With LDA, we obtain for InGa2Al3Sb6 in P3m1 (-2% biaxial strain in the (11-20) plane) an E(ε) − E(0) of 8.354 meV/atom and a half-trace of the in-plane stress tensor (compression negative) of -2.329 GPa.
With HSEsol, we obtain for AlTiZnGa in Pmmm, orthorhombic a calculated electronic band gap of 0.00 eV.
With r²SCAN, we obtain for GaAl2As2Sb in Imm2, orthorhombic ((010) biaxial strain, ε = +3.6%) an E(ε) − E(0) of 27.87 meV/atom and a half-trace of the in-plane stress tensor (compression negative) of 4.799 GPa.
With AM05, we obtain for TiCrNiAl in F-43m, cubic (-1.2% [001] uniaxial strain) a density of states within about 0.2 eV of the Fermi energy of 1.465 states/eV per atom, a ⟨v_F⟩ of 1.245 10⁵ m/s, a near-E_F spin polarization of -77.48 %, a largest on-site spin moment of 1.003 Bohr magnetons, an E(ε) − E(0) of 0.645 meV/atom and a tension-positive uniaxial stress of -1.419 GPa.